First-principles data

ωB97M-V/C-PCM//B3LYP-D4 run on solution-phase reaction HF + Si(OH)₃(NH₂) → NH₃ + SiF(OH)₃ (solvent: water), 1 M undissociated species in pure water, implicit solvent only (remark: checked against only a few measurements) finished: ΔrG(25 °C) = -81.8 kJ mol⁻¹
LC-ωPBE-D3(BJ)/SMD//B3LYP-D4 run on aqueous reaction HOOCCOOH + Si(OH)3(OAl(OH)2(H2O)) → Al(OH)2(OC(O)(C(O)(OH)))(H2O) + Si(OH)4, 1 M undissociated species in pure water, implicit solvent only (remark: checked against only a few measurements) finished: ΔrG(25 °C) = -5.5 kJ mol⁻¹
ωB97M-V/C-PCM//B3LYP-D4 run on aq. reaction forming Ta(O)(OH)₂(NH₂) plus Ta(O)Cl(OH)₂ from HCl plus Ta(O)(OH)₂(NHTa(O)(OH)₂), 1 M undissociated species in pure water, implicit solvent only (remark: checked against only a few measurements) finished: ΔrG(25 °C) = -45.1 kJ mol⁻¹
DLPNO-CCSD(T)/CBS//B3LYP-D4 plus ωB97M-V/SMD solvation run on aqueous reaction HCl + [Si(OH)3(OIn(OH)3)]⁻ → Si(OH)4 + [InCl(OH)3]⁻, 1 M undissociated species in pure water, implicit solvent only (remark: checked against only a few measurements) finished: ΔrG(25 °C) = -74.4 kJ mol⁻¹
ωB97M-V/C-PCM//B3LYP-D4 run on solution-phase reaction CH₃C(O)OOH + SiH₂(OH)(SbH₂) → CH₃COOH + SiH₂(OH)(OSbH₂) (solvent: water), 1 M undissociated species in pure water, implicit solvent only (remark: checked against only a few measurements) finished: ΔrG(25 °C) = -416.6 kJ mol⁻¹
PBE0-D3(BJ)/SMD//B3LYP-D4 run on solution-phase reaction H₂O + GeH(SiH₃)₃ → H₂ + Ge(OH)(SiH₃)₃ (solvent: water), 1 M undissociated species in pure water, implicit solvent only (remark: checked against only a few measurements) finished: ΔrG(25 °C) = 22.4 kJ mol⁻¹
PBE0-D3(BJ)/SMD//B3LYP-D4 run on aqueous reaction Si(OH)2(OSiH3)(C(CH3)3) + H2O → Si(OH)3(C(CH3)3) + SiH3(OH), 1 M undissociated species in pure water, implicit solvent only (remark: checked against only a few measurements) finished: ΔrG(25 °C) = 6.8 kJ mol⁻¹
r2SCAN-D4/SMD//B3LYP-D4 run on solution-phase reaction H₂O₂ + In(OH)₂(OGa(OH)₂(H₂O))(H₂O) → Ga(OH)₂(OOH)(H₂O) + In(OH)₃(H₂O) (H2O solvent), 1 M undissociated species in pure water, implicit solvent only (remark: checked against only a few measurements) finished: ΔrG(25 °C) = 47.7 kJ mol⁻¹
DLPNO-CCSD(T)/CBS//B3LYP-D4 plus ωB97M-V/SMD solvation run on solution-phase reaction HF + SiH(GeH₃)₂(SiH₃) → SiHF(GeH₃)₂ + SiH₄ (solvent: water), 1 M undissociated species in pure water, implicit solvent only (remark: checked against only a few measurements; the continuum hydrates HF too weakly) finished: ΔrG(25 °C) = -88.9 kJ mol⁻¹
ωB97M-V/SMD//B3LYP-D4 run on solution-phase reaction HF + Ge(SiH₃)₃(SiH₂OH) → SiH₂F(OH) + GeH(SiH₃)₃ (solvent: water), 1 M undissociated species in pure water, implicit solvent only (remark: checked against only a few measurements; the continuum hydrates HF too weakly) finished: ΔrG(25 °C) = -123.7 kJ mol⁻¹, electronic reaction energy ΔE = -112.8 kJ mol⁻¹
r2SCAN-D4/SMD//B3LYP-D4 run on the aqueous reaction H2O + Si(OH)3(OHf(OH)3) → Si(OH)4 + Hf(OH)4, undissociated molecules at 1 mol/L in pure water, no explicit solvent (remark: checked against only a few measurements) finished: ΔrG(25 °C) = 13.2 kJ mol⁻¹
PBE0-D3(BJ)/SMD//B3LYP-D4 run on solution-phase reaction H₃PO₄ + GaCl₂(NH₂)(H₂O) → NH₃ + P(O)(OH)₂(OGaCl₂(H₂O)) with water as the solvent, 1 M undissociated species in pure water, implicit solvent only (remark: checked against only a few measurements) finished: ΔrG(25 °C) = 21.1 kJ mol⁻¹